Simulation summary

Compound & Symmetry & Method & Result \\
\hline
Nb$_2$NiSi$_2$ & P4/mbm, No. 127 & hybrid DFT (HSE06) & density of states N(E) averaged over approximately E$_F$ ± 0.2 eV 0.423 states/eV per atom; VRH shear modulus G 109.3 GPa; VRH-averaged elastic modulus E 278.8 GPa; elastic tensor component C$_{11}$ 308.5 GPa; elastic tensor component C$_{12}$ 124.8 GPa; elastic tensor component C$_{13}$ 177.0 GPa \\
AlInGaBSb$_2$As$_2$ & Pm, No. 6 & PET-MAD-S 1.6 (machine-learned potential) & ΔE$_f$ -0.09 eV per atom \\
WVC2 & R-3m & DFT (r2SCAN) & ρ 11.09 g/cc; avg. NN distance r$_{NN}$ 2.118 angstrom; a 3.017 angstrom; unit-cell parameter c 14.74 angstrom; mean distance d$_{avg}$ of the 6 nearest atoms from the V site 2.105 angstrom \\
KAgF$_2$ & P6$_3$/mmc, No. 194 & r2SCAN+D4 & static dielectric constant ε$_0$ 7.4 \\